{"formula": "Cu3Sn4", "sg": "R-3m", "xc": "r2SCAN", "remark": "metallic, and in good metals electrons carry most of the heat", "κel at 300 K from the Wiedemann–Franz relation [W/m-K]": 82, "ratio of bulk to shear moduli (K/G)": 2.63, "speed of sound (longitudinal) [km s⁻¹]": 3.94, "shear wave velocity [km s⁻¹]": 1.98, "average speed of sound [km s⁻¹]": 2.22, "Debye temperature TD [K]": 243, "κL,min [W/m-K]": 0.60}
{"formula": "Ti₂TaSi₆", "sg": "C222, No. 21", "xc": "r2SCAN", "remark": "metallic, and in good metals electrons carry most of the heat", "κel at 300 K from the Wiedemann–Franz relation [W/m-K]": 58, "ratio of bulk to shear moduli (K/G)": 1.15, "speed of sound (longitudinal) [km s⁻¹]": 7.86, "shear wave velocity [km s⁻¹]": 4.98, "average speed of sound [km s⁻¹]": 5.48, "Debye temperature TD [K]": 675, "κL,min [W/m-K]": 1.7}
{"formula": "LaAl₃Si", "sg": "I4mm, No. 107", "xc": "r2SCAN", "remark": "metallic, and in good metals electrons carry most of the heat", "κel at 300 K from the Wiedemann–Franz relation [W/m-K]": 30, "ratio of bulk to shear moduli (K/G)": 2.41, "speed of sound (longitudinal) [km s⁻¹]": 5.50, "shear wave velocity [km s⁻¹]": 2.84, "average speed of sound [km s⁻¹]": 3.18, "Debye temperature TD [K]": 348, "κL,min [W/m-K]": 0.84}
{"formula": "TaNiPt₂", "sg": "I4/mmm, No. 139", "xc": "r2SCAN", "remark": "metallic, and in good metals electrons carry most of the heat", "κel at 300 K from the Wiedemann–Franz relation [W/m-K]": 73, "ratio of bulk to shear moduli (K/G)": 2.30, "speed of sound (longitudinal) [km s⁻¹]": 4.91, "shear wave velocity [km s⁻¹]": 2.58, "average speed of sound [km s⁻¹]": 2.88, "Debye temperature TD [K]": 352, "κL,min [W/m-K]": 0.94}
{"formula": "Ti₆GeSi₂", "sg": "P-62m, No. 189", "xc": "r2SCAN", "remark": "metallic, and in good metals electrons carry most of the heat", "κel at 300 K from the Wiedemann–Franz relation [W/m-K]": 18, "ratio of bulk to shear moduli (K/G)": 1.70, "speed of sound (longitudinal) [km s⁻¹]": 7.32, "shear wave velocity [km s⁻¹]": 4.20, "average speed of sound [km s⁻¹]": 4.67, "Debye temperature TD [K]": 553, "κL,min [W/m-K]": 1.4}
{"formula": "Mg₆In₂N", "sg": "P4/mmm, No. 123", "xc": "r2SCAN", "remark": "metallic, and in good metals electrons carry most of the heat", "κel at 300 K from the Wiedemann–Franz relation [W/m-K]": 56, "ratio of bulk to shear moduli (K/G)": 1.62, "speed of sound (longitudinal) [km s⁻¹]": 5.28, "shear wave velocity [km s⁻¹]": 3.07, "average speed of sound [km s⁻¹]": 3.41, "Debye temperature TD [K]": 380, "κL,min [W/m-K]": 0.89}
{"formula": "Ca₂Pt₃Sb", "sg": "R-3m, No. 166", "xc": "r2SCAN", "remark": "metallic, and in good metals electrons carry most of the heat", "κel at 300 K from the Wiedemann–Franz relation [W/m-K]": 54, "ratio of bulk to shear moduli (K/G)": 2.31, "speed of sound (longitudinal) [km s⁻¹]": 4.20, "shear wave velocity [km s⁻¹]": 2.20, "average speed of sound [km s⁻¹]": 2.46, "Debye temperature TD [K]": 271, "κL,min [W/m-K]": 0.65}
{"formula": "L12 Pt₃Ag", "xc": "r2SCAN", "remark": "metallic, and in good metals electrons carry most of the heat", "κel at 300 K from the Wiedemann–Franz relation [W/m-K]": 82, "ratio of bulk to shear moduli (K/G)": 3.47, "speed of sound (longitudinal) [km s⁻¹]": 4.09, "shear wave velocity [km s⁻¹]": 1.87, "average speed of sound [km s⁻¹]": 2.10, "Debye temperature TD [K]": 251, "κL,min [W/m-K]": 0.70}
{"formula": "CuAs", "sg": "P6₃/mmc, No. 194", "xc": "r2SCAN", "remark": "metallic, and in good metals electrons carry most of the heat", "κel at 300 K from the Wiedemann–Franz relation [W/m-K]": 44, "ratio of bulk to shear moduli (K/G)": 3.83, "speed of sound (longitudinal) [km s⁻¹]": 4.59, "shear wave velocity [km s⁻¹]": 2.02, "average speed of sound [km s⁻¹]": 2.28, "Debye temperature TD [K]": 270, "κL,min [W/m-K]": 0.76}
{"formula": "Sc₃SiSe₂", "sg": "Immm, No. 71", "xc": "r2SCAN", "remark": "metallic, and in good metals electrons carry most of the heat", "κel at 300 K from the Wiedemann–Franz relation [W/m-K]": 38, "ratio of bulk to shear moduli (K/G)": 1.47, "speed of sound (longitudinal) [km s⁻¹]": 6.08, "shear wave velocity [km s⁻¹]": 3.63, "average speed of sound [km s⁻¹]": 4.02, "Debye temperature TD [K]": 437, "κL,min [W/m-K]": 0.99}
{"formula": "NbMoGaC", "sg": "P-3m1", "xc": "r2SCAN", "remark": "metallic, and in good metals electrons carry most of the heat", "PBEsol Wiedemann-Franz electronic thermal conductivity κel at 300 K [W/m-K]": 25, "ratio of bulk to shear moduli (K/G)": 1.87, "speed of sound (longitudinal) [km s⁻¹]": 6.43, "shear wave velocity [km s⁻¹]": 3.59, "average speed of sound [km s⁻¹]": 4.00, "Debye temperature TD [K]": 496, "κL,min [W/m-K]": 1.3}
{"formula": "Sc₄As₃Te", "sg": "Cmmm, No. 65", "xc": "r2SCAN", "remark": "metallic, and in good metals electrons carry most of the heat", "κel at 300 K from the Wiedemann–Franz relation [W/m-K]": 39, "ratio of bulk to shear moduli (K/G)": 1.48, "speed of sound (longitudinal) [km s⁻¹]": 5.66, "shear wave velocity [km s⁻¹]": 3.37, "average speed of sound [km s⁻¹]": 3.73, "Debye temperature TD [K]": 399, "κL,min [W/m-K]": 0.89}
{"formula": "Zr₄RhSi", "sg": "I422, No. 97", "xc": "r2SCAN", "remark": "metallic, and in good metals electrons carry most of the heat", "PBEsol Wiedemann-Franz electronic thermal conductivity κel at 300 K [W/m-K]": 7.5, "ratio of bulk to shear moduli (K/G)": 3.60, "speed of sound (longitudinal) [km s⁻¹]": 5.08, "shear wave velocity [km s⁻¹]": 2.29, "average speed of sound [km s⁻¹]": 2.58, "Debye temperature TD [K]": 285, "κL,min [W/m-K]": 0.74}
{"formula": "CaNiSn₃", "sg": "I4mm, No. 107", "xc": "r2SCAN", "remark": "metallic, and in good metals electrons carry most of the heat", "κel at 300 K from the Wiedemann–Franz relation [W/m-K]": 30, "ratio of bulk to shear moduli (K/G)": 3.43, "speed of sound (longitudinal) [km s⁻¹]": 3.82, "shear wave velocity [km s⁻¹]": 1.75, "average speed of sound [km s⁻¹]": 1.97, "Debye temperature TD [K]": 204, "κL,min [W/m-K]": 0.49}
{"formula": "La₃Rh₂In₃", "sg": "C2/m, No. 12", "xc": "r2SCAN", "remark": "metallic, and in good metals electrons carry most of the heat", "κel at 300 K from the Wiedemann–Franz relation [W/m-K]": 11, "ratio of bulk to shear moduli (K/G)": 2.05, "speed of sound (longitudinal) [km s⁻¹]": 3.74, "shear wave velocity [km s⁻¹]": 2.03, "average speed of sound [km s⁻¹]": 2.27, "Debye temperature TD [K]": 228, "κL,min [W/m-K]": 0.49}
{"formula": "SrCoIrSi₂", "sg": "I-4m2, No. 119", "xc": "r2SCAN", "remark": "metallic, and in good metals electrons carry most of the heat", "κel at 300 K from the Wiedemann–Franz relation [W/m-K]": 41, "ratio of bulk to shear moduli (K/G)": 1.22, "speed of sound (longitudinal) [km s⁻¹]": 5.04, "shear wave velocity [km s⁻¹]": 3.16, "average speed of sound [km s⁻¹]": 3.48, "Debye temperature TD [K]": 401, "κL,min [W/m-K]": 0.95}